First-principles data

Crystal, Symmetry, Case, Theory, E_strain [meV per atom], Average in-plane stress (tensile positive) [GPa]
wurtzite boron nitride, -, "+2% (10-10) biaxial strain, out-of-plane dimension fixed", PET-OMat-S (machine-learned potential), 14.02, 18.10
AgMg2GaSe4, Pmn21, +3.6% (010) biaxial strain, LDA, 14.62, 2.607